{"formula": "gaseous GeH2(py)", "case": "name: dihydrido(pyridine)germanium", "xc": "ωB97M-V//ωB97X-D3(BJ)", "remark": "not checked against measurements", "first vertical ionization energy [eV]": 7.50, "adiabatic IP [eV]": 6.79, "EA (vertical) [eV]": 0.22, "adiabatic electron affinity EA_ad [eV]": 0.60, "VDE (anion) [eV]": 0.84}
{"formula": "gaseous Si(SiMe3)Cl2", "case": "name: dichloro(trimethylsilyl)silicon", "xc": "ωB97M-V//ωB97X-D3(BJ)", "remark": "not checked against measurements", "first vertical ionization energy [eV]": 7.53, "EA (vertical) [eV]": 1.41, "adiabatic electron affinity EA_ad [eV]": 2.24, "VDE (anion) [eV]": 2.78}